r2SCAN run on FeRh₂In (space group P4/mmm, No. 123), -3% uniaxial strain along [100] finished: volume = 14.9 Å3/atom
r2SCAN run on Zr2Si3C5 (space group Imm2) (remark: without LO-TO splitting) finished: top zone-centre optical mode = 887 1/cm
PET-OMAD-S (machine-learned potential) run on CuTl₃Sb₂Te₂ (space group P4̄m2, No. 115) (remark: without LO-TO splitting) finished: top zone-centre optical mode = 168 1/cm
r2SCAN+D3(BJ) run on Sn₂PtS₃Se₃ (space group P3m1, No. 156), +1.2% uniaxial strain along [0001] finished: lattice parameter a = 3.698 Å, c = 17.65 Å, volumetric mass density = 6.080 g/cm3, mean nearest-neighbour (NN) spacing = 2.562 Å, minimum first-shell coordination distance d_min of S = 2.436 Å, maximum distance from S to its first-shell neighbors = 2.585 Å
PBEsol run on ordered InP₀.₈As₀.₂ (space group R3m, No. 160) finished: lowest q = 0 optical phonon frequency ν_opt (minus sign if imaginary) = 34.65 1/cm, κ_l,avg (300 K) = 28.73 W/mK, lattice thermal conductivity perpendicular to the c axis at 300 K = 30.38 W/mK, orientation-averaged phonon thermal conductivity at 300 K for isotopically pure material = 28.85 W/mK
PBEsol run on NiAu2CuSn2 (space group Immm) finished: volume = 17.3 Å3/atom
HSE06 run on Be₅Zr (space group P6/mmm, No. 191) finished: volume = 10.3 Å3/atom
MACE-MPA-0 (machine-learned potential) run on Zn3RhGa2 (space group Immm) finished: incompressibility = 75 GPa